| Crystal | Case | Functional | Remark | Zr 3d5/2 BE shift from the substrate signal [eV] |
|---|---|---|---|---|
| hydroxylated monoclinic ZrO2(-111) surface (4.5 bridging OH/nm²) | surface Zr atom (bonded to 6 O; 1.4 Å below the adsorbate-free surface's top heavy atom) beside intact adsorbed EtCOOH, surface coverage 0.75 nm⁻² | PBEsol ΔSCF on r2SCAN+rVV10 geometries | its lab check passed, but had no case like this; at best metastable, as a reacted form is lower; a bond of the surface opens; less sure for a transition metal in a compound | 0.29 |